DFT results

[PBEsol] AuIn (No. 65), at p = 3 GPa: density of states within about 0.2 eV of the Fermi level = 0.255 states/eV per atom, mean Fermi velocity = 13.56 10⁵ m/s
[PBE] In2NP (P-6m2) (remark: doubtful): density of states within about 0.2 eV of the Fermi level = 0.195 states/eV per atom
[PBEsol] Sr2PbRuO6 (No. 87): density of states within about 0.2 eV of the Fermi level = 0.188 states/eV per atom, spin polarisation near the Fermi level = -10.85 %, largest spin moment on one atom = 1.317 μB
[LDA] WMoC2O2 (Cm), +2% uniaxial strain along [010]: density of states within about 0.2 eV of the Fermi level = 0.332 states/eV per atom
[PBE] ScVSn2 (No. 31), ferromagnetic: density of states within about 0.2 eV of the Fermi level = 0.634 states/eV per atom, spin polarisation near the Fermi level = 4.13 %, largest spin moment on one atom = 1.436 μB
[r2SCAN] WMoReS6, 2D sheet, uniaxial ΔL/L0 = +1.2% along the in-plane direction orthogonal to a shortest lattice vector: density of states within about 0.2 eV of the Fermi level = 0.397 states/eV per atom, energy relative to the unstrained cell = 1.291 meV/atom, uniaxial stress, positive in tension = 1.260 N/m
[LDA] In3AlSb3As (No. 47): density of states within about 0.2 eV of the Fermi level = 0.517 states/eV per atom
[r2SCAN] Cu2HgSiO4 (No. 164): density of states within about 0.2 eV of the Fermi level = 0.322 states/eV per atom, spin polarisation near the Fermi level = -68.84 %, largest spin moment on one atom = 0.170 μB
[PW91+SOC] Nb3RuN4 (No. 156), under biaxial strain of +1.5% in the (0001) plane: density of states within about 0.2 eV of the Fermi level = 0.463 states/eV per atom
[revPBE] ZrWN2 (No. 166), constrained to the ZrTiN2 lattice: density of states within about 0.2 eV of the Fermi level = 0.453 states/eV per atom, mean Fermi velocity = 6.363 10⁵ m/s
[PW91] Ti4Si3Ge (No. 10), under biaxial strain of +1.2% in the (001) plane: density of states within about 0.2 eV of the Fermi level = 0.513 states/eV per atom
[optB88-vdW] Co2NiSi6 (P-3m1), +3.6% shear strain between [1-100] and [11-20]: density of states within about 0.2 eV of the Fermi level = 0.253 states/eV per atom, energy relative to the unstrained cell = 3.721 meV/atom, shear stress = 2.634 GPa
[WC] Ni2Ge (P63/mmc): density of states within about 0.2 eV of the Fermi level = 0.611 states/eV per atom
[r2SCAN] NiRu (R-3m), +2.4% biaxial strain in the (0001) plane: density of states within about 0.2 eV of the Fermi level = 1.451 states/eV per atom, mean Fermi velocity = 3.146 10⁵ m/s, energy relative to the unstrained cell = 23.41 meV/atom, mean in-plane stress, positive in tension = 12.29 GPa
[LDA] Si7C (No. 38), under biaxial strain of -2.4% in the (001) plane: density of states within about 0.2 eV of the Fermi level = 0.103 states/eV per atom
[revPBE] TiNb2CN2 (No. 164): density of states within about 0.2 eV of the Fermi level = 0.440 states/eV per atom